With r²SCAN with spin–orbit coupling, we obtain for conduction electrons in Sc<sub>2</sub>Ir<sub>5</sub>SiB<sub>2</sub> (P4/mbm) (remark: The undoped crystal's own electrons and holes change the coefficient by 10 μV/K or more up to 10²¹ per cm³ at 300 K, up to 10²¹ at 600 K and up to 10²¹ at 900 K, and the second set's often at heavier doping and lower temperature too. Those values hang on the overlap, and on giving electrons and holes the same relaxation time. r2SCAN can close a real gap. HSE06 gives these bands no gap) a thermopower at 600 K for a doping level of 1e+18 cm⁻³ of -38 μV K⁻¹, a thermopower at 600 K for a doping level of 1e+19 cm⁻³ of -38 μV K⁻¹, a thermopower at 600 K for a doping level of 1e+20 cm⁻³ of -37 μV K⁻¹ and a thermopower at 600 K for a doping level of 1e+21 cm⁻³ of -29 μV K⁻¹. With r²SCAN with spin–orbit coupling, we obtain for holes in the valence band of stannite Cu<sub>2</sub>CdGeTe<sub>4</sub> (remark: The undoped crystal's own electrons and holes change the coefficient by 10 μV/K or more up to 10¹⁹ per cm³ at 300 K, up to 10²⁰ at 600 K and up to 10²⁰ at 900 K, and the second set's often at heavier doping and lower temperature too. Those values, of which some even have their sign reversed, hang on the gap, and on giving electrons and holes the same relaxation time. r2SCAN usually makes a gap too narrow. HSE06 gives these bands a gap of 0.48 eV) a thermopower at 600 K for a doping level of 1e+18 cm⁻³ of -37 μV K⁻¹, a thermopower at 600 K for a doping level of 1e+19 cm⁻³ of 4 μV K⁻¹, a thermopower at 600 K for a doping level of 1e+20 cm⁻³ of 136 μV K⁻¹ and a thermopower at 600 K for a doping level of 1e+21 cm⁻³ of 65 μV K⁻¹. With r²SCAN with spin–orbit coupling, we obtain for holes in the valence band of Ti<sub>2</sub>GeO<sub>6</sub> (P4<sub>2</sub>/mnm) a thermopower at 600 K for a doping level of 1e+18 cm⁻³ of 658 μV K⁻¹, a thermopower at 600 K for a doping level of 1e+19 cm⁻³ of 460 μV K⁻¹, a thermopower at 600 K for a doping level of 1e+20 cm⁻³ of 265 μV K⁻¹ and a thermopower at 600 K for a doping level of 1e+21 cm⁻³ of 98 μV K⁻¹. Calculations on conduction electrons in InAlO<sub>3</sub> (P6<sub>3</sub>/mmc) with HSE06 with spin–orbit coupling yield a thermopower at 600 K for a doping level of 1e+18 cm⁻³ of -427 μV K⁻¹, a thermopower at 600 K for a doping level of 1e+19 cm⁻³ of -234 μV K⁻¹ and a thermopower at 600 K for a doping level of 1e+20 cm⁻³ of -85 μV K⁻¹. With HSE06 with spin–orbit coupling, we obtain for conduction electrons in ScTaS<sub>4</sub> (P2/m) a thermopower at 600 K for a doping level of 1e+18 cm⁻³ of -624 μV K⁻¹, a thermopower at 600 K for a doping level of 1e+19 cm⁻³ of -445 μV K⁻¹, a thermopower at 600 K for a doping level of 1e+20 cm⁻³ of -255 μV K⁻¹ and a thermopower at 600 K for a doping level of 1e+21 cm⁻³ of -73 μV K⁻¹. With HSE06 with spin–orbit coupling, we obtain for electrons in Li(NH3)B3H8 (Cc) a thermopower at 600 K for a doping level of 1e+18 cm⁻³ of -681 μV K⁻¹, a thermopower at 600 K for a doping level of 1e+19 cm⁻³ of -483 μV K⁻¹, a thermopower at 600 K for a doping level of 1e+20 cm⁻³ of -290 μV K⁻¹ and a thermopower at 600 K for a doping level of 1e+21 cm⁻³ of -117 μV K⁻¹. With r²SCAN with spin–orbit coupling, we obtain for electrons in ScIrSi (Pnma) (remark: The undoped crystal's own electrons and holes change the coefficient by 10 μV/K or more up to 10²¹ per cm³ at 300 K, up to 10²¹ at 600 K and up to 10²¹ at 900 K, and the second set's often at heavier doping and lower temperature too. Those values hang on the overlap, and on giving electrons and holes the same relaxation time. HSE06 gives these bands no gap) a thermopower at 600 K for a doping level of 1e+18 cm⁻³ of -10 μV K⁻¹, a thermopower at 600 K for a doping level of 1e+19 cm⁻³ of -10 μV K⁻¹, a thermopower at 600 K for a doping level of 1e+20 cm⁻³ of -10 μV K⁻¹ and a thermopower at 600 K for a doping level of 1e+21 cm⁻³ of -16 μV K⁻¹. Calculations on holes in the valence band of Li<sub>2</sub>IrGa (F-43m) with r²SCAN with spin–orbit coupling (remark: The undoped crystal's own electrons and holes change the coefficient by 10 μV/K or more up to 10²¹ per cm³ at 300 K, up to 10²¹ at 600 K and up to 10²¹ at 900 K, and the second set's often at heavier doping and lower temperature too. Those values, of which some even have their sign reversed, hang on the overlap, and on giving electrons and holes the same relaxation time. HSE06 gives these bands no gap) yield a thermopower at 600 K for a doping level of 1e+18 cm⁻³ of -9 μV K⁻¹, a thermopower at 600 K for a doping level of 1e+19 cm⁻³ of -9 μV K⁻¹, a thermopower at 600 K for a doping level of 1e+20 cm⁻³ of -9 μV K⁻¹ and a thermopower at 600 K for a doping level of 1e+21 cm⁻³ of -10 μV K⁻¹. Calculations on holes in the valence band of AlSiP (R3m) with HSE06 with spin–orbit coupling yield a thermopower at 600 K for a doping level of 1e+18 cm⁻³ of 591 μV K⁻¹, a thermopower at 600 K for a doping level of 1e+19 cm⁻³ of 394 μV K⁻¹, a thermopower at 600 K for a doping level of 1e+20 cm⁻³ of 204 μV K⁻¹ and a thermopower at 600 K for a doping level of 1e+21 cm⁻³ of 62 μV K⁻¹. With r²SCAN with spin–orbit coupling, we obtain for holes in the valence band of ThNF (R-3m) a thermopower at 600 K for a doping level of 1e+18 cm⁻³ of 703 μV K⁻¹, a thermopower at 600 K for a doping level of 1e+19 cm⁻³ of 505 μV K⁻¹, a thermopower at 600 K for a doping level of 1e+20 cm⁻³ of 307 μV K⁻¹ and a thermopower at 600 K for a doping level of 1e+21 cm⁻³ of 113 μV K⁻¹. Calculations on conduction electrons in Rb<sub>2</sub>Te<sub>5</sub> (C2/m) with HSE06 with spin–orbit coupling yield a thermopower at 600 K for a doping level of 1e+18 cm⁻³ of -627 μV K⁻¹, a thermopower at 600 K for a doping level of 1e+19 cm⁻³ of -430 μV K⁻¹, a thermopower at 600 K for a doping level of 1e+20 cm⁻³ of -239 μV K⁻¹ and a thermopower at 600 K for a doping level of 1e+21 cm⁻³ of -72 μV K⁻¹. With r²SCAN with spin–orbit coupling, we obtain for holes in the valence band of BaSiTe<sub>3</sub> (P-1) (remark: The undoped crystal's own electrons and holes change the coefficient by 10 μV/K or more up to 10¹⁸ per cm³ at 900 K, and the second set's often at heavier doping and lower temperature too. Those values hang on the gap, and on giving electrons and holes the same relaxation time. r2SCAN usually makes a gap too narrow. HSE06 gives these bands a gap of 1.43 eV) a thermopower at 600 K for a doping level of 1e+18 cm⁻³ of 630 μV K⁻¹, a thermopower at 600 K for a doping level of 1e+19 cm⁻³ of 433 μV K⁻¹, a thermopower at 600 K for a doping level of 1e+20 cm⁻³ of 244 μV K⁻¹ and a thermopower at 600 K for a doping level of 1e+21 cm⁻³ of 82 μV K⁻¹. Calculations on conduction electrons in BaCuSi<sub>2</sub>P<sub>3</sub> (P2<sub>1</sub>/m) with r²SCAN with spin–orbit coupling (remark: The undoped crystal's own electrons and holes change the coefficient by 10 μV/K or more up to 10¹⁸ per cm³ at 900 K, and the second set's often at heavier doping and lower temperature too. Those values hang on the gap, and on giving electrons and holes the same relaxation time. r2SCAN usually makes a gap too narrow. HSE06 gives these bands a gap of 1.13 eV) yield a thermopower at 600 K for a doping level of 1e+18 cm⁻³ of -495 μV K⁻¹, a thermopower at 600 K for a doping level of 1e+19 cm⁻³ of -300 μV K⁻¹ and a thermopower at 600 K for a doping level of 1e+20 cm⁻³ of -121 μV K⁻¹. With r²SCAN with spin–orbit coupling, we obtain for holes in tetragonal Tl2HgSnTe4 (I-42m) (remark: The undoped crystal's own electrons and holes change the coefficient by 10 μV/K or more up to 10¹⁸ per cm³ at 300 K, up to 10¹⁹ at 600 K and up to 10²⁰ at 900 K, and the second set's often at heavier doping and lower temperature too. Those values, of which some even have their sign reversed, hang on the gap, and on giving electrons and holes the same relaxation time. r2SCAN usually makes a gap too narrow. HSE06 gives these bands a gap of 0.38 eV) a thermopower at 600 K for a doping level of 1e+18 cm⁻³ of -132 μV K⁻¹, a thermopower at 600 K for a doping level of 1e+19 cm⁻³ of 95 μV K⁻¹, a thermopower at 600 K for a doping level of 1e+20 cm⁻³ of 127 μV K⁻¹ and a thermopower at 600 K for a doping level of 1e+21 cm⁻³ of 67 μV K⁻¹. Calculations on conduction electrons in LuRh<sub>3</sub>C (Pm-3m) with r²SCAN with spin–orbit coupling (remark: The undoped crystal's own electrons and holes change the coefficient by 10 μV/K or more up to 10²¹ per cm³ at 300 K, up to 10²¹ at 600 K and up to 10²¹ at 900 K, and the second set's often at heavier doping and lower temperature too. Those values, of which some even have their sign reversed, hang on the overlap, and on giving electrons and holes the same relaxation time. r2SCAN can close a real gap. HSE06 gives these bands no gap) yield a thermopower at 600 K for a doping level of 1e+18 cm⁻³ of 1 μV K⁻¹, a thermopower at 600 K for a doping level of 1e+19 cm⁻³ of 0 μV K⁻¹, a thermopower at 600 K for a doping level of 1e+20 cm⁻³ of -6 μV K⁻¹ and a thermopower at 600 K for a doping level of 1e+21 cm⁻³ of -32 μV K⁻¹. Calculations on holes in InS (I4/mmm) with HSE06 with spin–orbit coupling yield a thermopower at 600 K for a doping level of 1e+18 cm⁻³ of 530 μV K⁻¹, a thermopower at 600 K for a doping level of 1e+19 cm⁻³ of 352 μV K⁻¹, a thermopower at 600 K for a doping level of 1e+20 cm⁻³ of 172 μV K⁻¹ and a thermopower at 600 K for a doping level of 1e+21 cm⁻³ of 69 μV K⁻¹. Calculations on holes in W3MoSe4S4 (P3m1) with HSE06 with spin–orbit coupling yield a thermopower at 600 K for a doping level of 1e+18 cm⁻³ of 479 μV K⁻¹, a thermopower at 600 K for a doping level of 1e+19 cm⁻³ of 283 μV K⁻¹, a thermopower at 600 K for a doping level of 1e+20 cm⁻³ of 117 μV K⁻¹ and a thermopower at 600 K for a doping level of 1e+21 cm⁻³ of 59 μV K⁻¹. Calculations on conduction electrons in Rb<sub>2</sub>ZnH<sub>4</sub> (Pnma) with HSE06 with spin–orbit coupling yield a thermopower at 600 K for a doping level of 1e+18 cm⁻³ of -659 μV K⁻¹, a thermopower at 600 K for a doping level of 1e+19 cm⁻³ of -461 μV K⁻¹, a thermopower at 600 K for a doping level of 1e+20 cm⁻³ of -266 μV K⁻¹ and a thermopower at 600 K for a doping level of 1e+21 cm⁻³ of -87 μV K⁻¹. Calculations on conduction electrons in ScInO<sub>3</sub> (Pnma) with r²SCAN with spin–orbit coupling yield a thermopower at 600 K for a doping level of 1e+18 cm⁻³ of -479 μV K⁻¹, a thermopower at 600 K for a doping level of 1e+19 cm⁻³ of -284 μV K⁻¹ and a thermopower at 600 K for a doping level of 1e+20 cm⁻³ of -114 μV K⁻¹. Calculations on holes in the valence band of KLa<sub>2</sub>NbO<sub>6</sub> (C2/m) with HSE06 with spin–orbit coupling (remark: The holes are so heavy that they may hop rather than move in bands, which the calculation assumes) yield a thermopower at 600 K for a doping level of 1e+18 cm⁻³ of 813 μV K⁻¹, a thermopower at 600 K for a doping level of 1e+19 cm⁻³ of 614 μV K⁻¹, a thermopower at 600 K for a doping level of 1e+20 cm⁻³ of 416 μV K⁻¹ and a thermopower at 600 K for a doping level of 1e+21 cm⁻³ of 217 μV K⁻¹. With r²SCAN with spin–orbit coupling, we obtain for holes in the valence band of TaO<sub>2</sub> (I4<sub>1</sub>/a) (remark: The undoped crystal's own electrons and holes change the coefficient by 10 μV/K or more up to 10¹⁹ per cm³ at 600 K and up to 10²⁰ at 900 K, and the second set's often at heavier doping and lower temperature too. Those values, of which some even have their sign reversed, hang on the gap, and on giving electrons and holes the same relaxation time. r2SCAN usually makes a gap too narrow. HSE06 gives these bands a gap of 1.32 eV; The holes are so heavy that they may hop rather than move in bands, which the calculation assumes) a thermopower at 600 K for a doping level of 1e+18 cm⁻³ of -124 μV K⁻¹, a thermopower at 600 K for a doping level of 1e+19 cm⁻³ of 509 μV K⁻¹, a thermopower at 600 K for a doping level of 1e+20 cm⁻³ of 401 μV K⁻¹ and a thermopower at 600 K for a doping level of 1e+21 cm⁻³ of 215 μV K⁻¹. Calculations on conduction electrons in Y<sub>3</sub>BiO<sub>6</sub> (R-3) with HSE06 with spin–orbit coupling (remark: The electrons are so heavy that they may hop rather than move in bands, which the calculation assumes) yield a thermopower at 600 K for a doping level of 1e+18 cm⁻³ of -748 μV K⁻¹, a thermopower at 600 K for a doping level of 1e+19 cm⁻³ of -549 μV K⁻¹, a thermopower at 600 K for a doping level of 1e+20 cm⁻³ of -350 μV K⁻¹ and a thermopower at 600 K for a doping level of 1e+21 cm⁻³ of -143 μV K⁻¹. With r²SCAN with spin–orbit coupling, we obtain for electrons in rhombohedral BiI3 (R-3) a thermopower at 600 K for a doping level of 1e+18 cm⁻³ of -612 μV K⁻¹, a thermopower at 600 K for a doping level of 1e+19 cm⁻³ of -414 μV K⁻¹, a thermopower at 600 K for a doping level of 1e+20 cm⁻³ of -221 μV K⁻¹ and a thermopower at 600 K for a doping level of 1e+21 cm⁻³ of -57 μV K⁻¹. With HSE06 with spin–orbit coupling, we obtain for conduction electrons in MgPt(BO<sub>3</sub>)<sub>2</sub> (R-3) a thermopower at 600 K for a doping level of 1e+18 cm⁻³ of -835 μV K⁻¹, a thermopower at 600 K for a doping level of 1e+19 cm⁻³ of -636 μV K⁻¹, a thermopower at 600 K for a doping level of 1e+20 cm⁻³ of -438 μV K⁻¹ and a thermopower at 600 K for a doping level of 1e+21 cm⁻³ of -239 μV K⁻¹. With HSE06 with spin–orbit coupling, we obtain for holes in the valence band of Zr<sub>2</sub>ON<sub>2</sub> (P1) a thermopower at 600 K for a doping level of 1e+18 cm⁻³ of 681 μV K⁻¹, a thermopower at 600 K for a doping level of 1e+19 cm⁻³ of 483 μV K⁻¹, a thermopower at 600 K for a doping level of 1e+20 cm⁻³ of 286 μV K⁻¹ and a thermopower at 600 K for a doping level of 1e+21 cm⁻³ of 96 μV K⁻¹. Calculations on holes in Y2VO4(PO4) (I-4m2) with HSE06 with spin–orbit coupling yield a thermopower at 600 K for a doping level of 1e+18 cm⁻³ of 811 μV K⁻¹, a thermopower at 600 K for a doping level of 1e+19 cm⁻³ of 613 μV K⁻¹, a thermopower at 600 K for a doping level of 1e+20 cm⁻³ of 416 μV K⁻¹ and a thermopower at 600 K for a doping level of 1e+21 cm⁻³ of 226 μV K⁻¹. Calculations on holes in Ca3AlAs3 (Pnma) with HSE06 with spin–orbit coupling yield a thermopower at 600 K for a doping level of 1e+18 cm⁻³ of 545 μV K⁻¹, a thermopower at 600 K for a doping level of 1e+19 cm⁻³ of 351 μV K⁻¹, a thermopower at 600 K for a doping level of 1e+20 cm⁻³ of 180 μV K⁻¹ and a thermopower at 600 K for a doping level of 1e+21 cm⁻³ of 63 μV K⁻¹. Calculations on conduction electrons in CuAlZrS<sub>4</sub> (Imma) with r²SCAN with spin–orbit coupling (remark: The undoped crystal's own electrons and holes change the coefficient by 10 μV/K or more up to 10¹⁸ per cm³ at 300 K, up to 10¹⁹ at 600 K and up to 10¹⁹ at 900 K, and the second set's often at heavier doping and lower temperature too. Those values hang on the gap, and on giving electrons and holes the same relaxation time. r2SCAN usually makes a gap too narrow. HSE06 gives these bands a gap of 0.86 eV) yield a thermopower at 600 K for a doping level of 1e+18 cm⁻³ of -92 μV K⁻¹, a thermopower at 600 K for a doping level of 1e+19 cm⁻³ of -181 μV K⁻¹ and a thermopower at 600 K for a doping level of 1e+20 cm⁻³ of -103 μV K⁻¹. Calculations on conduction electrons in CaMgIn<sub>4</sub>S<sub>8</sub> (R3m) with r²SCAN with spin–orbit coupling yield a thermopower at 600 K for a doping level of 1e+18 cm⁻³ of -343 μV K⁻¹, a thermopower at 600 K for a doping level of 1e+19 cm⁻³ of -162 μV K⁻¹ and a thermopower at 600 K for a doping level of 1e+20 cm⁻³ of -50 μV K⁻¹. With r²SCAN with spin–orbit coupling, we obtain for holes in the valence band of BaAlTaO<sub>5</sub> (C2/c) a thermopower at 600 K for a doping level of 1e+18 cm⁻³ of 784 μV K⁻¹, a thermopower at 600 K for a doping level of 1e+19 cm⁻³ of 585 μV K⁻¹, a thermopower at 600 K for a doping level of 1e+20 cm⁻³ of 387 μV K⁻¹ and a thermopower at 600 K for a doping level of 1e+21 cm⁻³ of 192 μV K⁻¹. Calculations on conduction electrons in KMgAsO<sub>4</sub>·6H<sub>2</sub>O (Pmn2<sub>1</sub>) with HSE06 with spin–orbit coupling yield a thermopower at 600 K for a doping level of 1e+18 cm⁻³ of -499 μV K⁻¹, a thermopower at 600 K for a doping level of 1e+19 cm⁻³ of -304 μV K⁻¹ and a thermopower at 600 K for a doping level of 1e+20 cm⁻³ of -128 μV K⁻¹. With r²SCAN with spin–orbit coupling, we obtain for electrons in CsCl-type IrGa (Pm-3m) (remark: The undoped crystal's own electrons and holes change the coefficient by 10 μV/K or more up to 10²¹ per cm³ at 300 K, up to 10²¹ at 600 K and up to 10²¹ at 900 K, and the second set's often at heavier doping and lower temperature too. Those values hang on the overlap, and on giving electrons and holes the same relaxation time) a thermopower at 600 K for a doping level of 1e+18 cm⁻³ of -3 μV K⁻¹, a thermopower at 600 K for a doping level of 1e+19 cm⁻³ of -3 μV K⁻¹, a thermopower at 600 K for a doping level of 1e+20 cm⁻³ of -3 μV K⁻¹ and a thermopower at 600 K for a doping level of 1e+21 cm⁻³ of -6 μV K⁻¹.